Crystal & Symmetry & Case & Functional & Remark & Change in unrelaxed cleavage energy per Rh atom with respect to the pristine crystal [eV] & Ideal cleavage strength (rigid separation, estimated at the opening where the r2SCAN stress peaks) [GPa] & Relative change in peak traction compared with the pure crystal, estimated at the r2SCAN peak opening [%] \\
\hline
Ru & P6_3/mmc & brittle cleavage along a (0001) sheet of Rh solutes occupying Ru lattice sites, Rh coverage 3.95 atoms nm⁻² or 1 per 4 primitive 1×1 cells, no net cell charge, cleavage through a 2.13 Å interlayer gap & r2SCAN+rVV10 on r2SCAN geometries & not checked against measurements & -0.42 & 40.7 & -3.2 \\